Computed values

SrMgGe2O6 (C2/c) was studied in r²SCAN, where its linear pressure coefficient of Eg equals 27.4 meV/GPa, its calculated band gap volume deformation potential equals -1.77 eV and its bulk modulus −V(∂P/∂V) equals 64.6 GPa. Within r²SCAN, Bi₂CaO₄ (No. 160) is found to have a linear pressure coefficient of Eg of -5.0 meV/GPa, a calculated band gap volume deformation potential of 0.51 eV, a calculated derivative of the smallest direct gap with respect to ln V of -0.53 eV and a bulk modulus −V(∂P/∂V) of 102 GPa. Within r²SCAN, IrLaF₇ (No. 14) is found to have a linear pressure coefficient of Eg of -12.9 meV/GPa, a calculated band gap volume deformation potential of 0.44 eV, a calculated derivative of the smallest direct gap with respect to ln V of 0.54 eV, a d ln μ/d ln V of the magnetic moment μ of 0.03 and a bulk modulus −V(∂P/∂V) of 34.3 GPa. InCuTeO₆ (No. 102) was studied in r²SCAN, where its linear pressure coefficient of Eg equals 25.5 meV/GPa, its calculated band gap volume deformation potential equals -4.56 eV, its calculated derivative of the smallest direct gap with respect to ln V equals -4.87 eV, its d ln μ/d ln V of the magnetic moment μ equals -0.09 and its bulk modulus −V(∂P/∂V) equals 179 GPa. Within r²SCAN, pyrochlore Ru₂Ca₂O₇ is found to have a linear pressure coefficient of Eg of -2.3 meV/GPa, a calculated band gap volume deformation potential of 0.39 eV, a calculated derivative of the smallest direct gap with respect to ln V of 0.27 eV, a d ln μ/d ln V of the magnetic moment μ of 0.29 and a bulk modulus −V(∂P/∂V) of 168 GPa. Within r2SCAN+U, NiCrO3 (P-1) is found to have a linear pressure coefficient of Eg of -7.7 meV/GPa, a calculated band gap volume deformation potential of 1.57 eV, a calculated derivative of the smallest direct gap with respect to ln V of 1.94 eV, a d ln μ/d ln V of the magnetic moment μ of 0.30 and a bulk modulus −V(∂P/∂V) of 203 GPa. K3BiP2S8 (P212121) was studied in r2SCAN+rVV10, where its linear pressure coefficient of Eg equals -113 meV/GPa, its calculated band gap volume deformation potential equals 2.21 eV, its calculated derivative of the smallest direct gap with respect to ln V equals 2.21 eV and its bulk modulus −V(∂P/∂V) equals 19.5 GPa. Within r²SCAN, paraelectric NbLiO₃ (No. 167) is found to have a linear pressure coefficient of Eg of 21.5 meV/GPa, a calculated band gap volume deformation potential of -3.44 eV, a calculated derivative of the smallest direct gap with respect to ln V of -2.00 eV and a bulk modulus −V(∂P/∂V) of 160 GPa. Measurements on NbLiO3 (R3c) find a bulk modulus of 112 GPa. Within r2SCAN+rVV10, K2SnTe3 (Cmce) is found to have a linear pressure coefficient of Eg of -52.4 meV/GPa, a calculated band gap volume deformation potential of 0.97 eV, a calculated derivative of the smallest direct gap with respect to ln V of 0.61 eV and a bulk modulus −V(∂P/∂V) of 18.6 GPa. Within r²SCAN, ZrCu₂Ca₂S₅ (No. 12) is found to have a linear pressure coefficient of Eg of -40.0 meV/GPa, a calculated band gap volume deformation potential of 2.41 eV, a calculated derivative of the smallest direct gap with respect to ln V of 1.46 eV and a bulk modulus −V(∂P/∂V) of 60.4 GPa. N₂H₆B₂F₈ (No. 2) was studied in r2SCAN+rVV10, where its linear pressure coefficient of Eg equals 137 meV/GPa, its calculated band gap volume deformation potential equals -4.36 eV, its calculated derivative of the smallest direct gap with respect to ln V equals -5.26 eV and its bulk modulus −V(∂P/∂V) equals 31.8 GPa. Within r2SCAN+rVV10, OsPr₃I₃ (No. 11) (remark: 4f levels left out) is found to have a linear pressure coefficient of Eg of -94.7 meV/GPa, a calculated band gap volume deformation potential of 2.57 eV, a calculated derivative of the smallest direct gap with respect to ln V of 0.33 eV and a bulk modulus −V(∂P/∂V) of 27.1 GPa.